Calculated properties

RhAu5 (space group C2/m) was studied in PET-OMat-S (machine-learned potential), where its lowest optical phonon at the zone centre (negative if imaginary) equals 50.79 cm⁻¹.
Within Stillinger-Weber (force field), Cd5Hg2STe6 (space group Cm, no. 8) is found to have a lowest optical phonon at the zone centre (negative if imaginary) of 37.75 cm⁻¹.
Hg3Zn3S4Se2 (space group P3m1) was studied in PET-OMat-S+D3(BJ) (machine-learned potential), where its lowest optical phonon at the zone centre (negative if imaginary) equals 14.90 cm⁻¹.
Within GGA-PBEsol, Ba2Mg2AsSbF2 (space group P4mm) is found to have a lowest optical phonon at the zone centre (negative if imaginary) of 64.70 cm⁻¹.
Within PET-OMat-S (machine-learned potential), Pt5Ni4Co (space group P4/mmm, no. 123) is found to have a lowest optical phonon at the zone centre (negative if imaginary) of 44.53 cm⁻¹.
Pd2Ge3 (space group P63/mmc, no. 194) was studied in GGA-PBEsol, where its lowest optical phonon at the zone centre (negative if imaginary) equals 38.04 cm⁻¹.
Hg5Zn2Te7 (space group R-3m) was studied in PET-OMat-S (machine-learned potential), where its lowest optical phonon at the zone centre (negative if imaginary) equals -65.92 cm⁻¹.
Sr2LuAsO6 (space group C2/m, no. 12) was studied in MACE-MPA-0 (machine-learned potential), where its lowest optical phonon at the zone centre (negative if imaginary) equals 31.35 cm⁻¹.
Within AM05, SrMgAuSi2 (space group I-4m2) is found to have a lowest optical phonon at the zone centre (negative if imaginary) of 93.51 cm⁻¹.
Within GGA-PBEsol, RuCu2Al3 (space group P-3m1, no. 164) is found to have a lowest optical phonon at the zone centre (negative if imaginary) of 120.7 cm⁻¹.
LiVOsSn (space group F-43m, no. 216) was studied in GGA-PBEsol, where its lowest optical phonon at the zone centre (negative if imaginary) equals 181.2 cm⁻¹.
Hf4WMn5 (space group P4/mmm) was studied in r²SCAN (remark: doubtful), where its lowest optical phonon at the zone centre (negative if imaginary) equals 44.49 cm⁻¹.